Calculated properties

(311)-oriented Nd$_{2}$O$_{4}$Pd surface in Cmce
functional: r²SCAN
remark: 4f levels left out
ionization energy: 4.99 eV

(001)-oriented BiCaSe$_{4}$Y surface in Pnma
functional: r²SCAN
ionization energy: 5.80 eV

(001)-oriented AgAsIn$_{2}$S$_{2}$ surface in I$\bar{4}$m2
functional: r²SCAN
ionization energy: 5.51 eV

Sr2HgS3 in Fdd2, (100) surface
functional: r²SCAN
ionization energy: 4.76 eV